Computed values

crystal; functional; interface energy [J/m²]
PdCu₃ deposited on InAs(110); r²SCAN; 0.58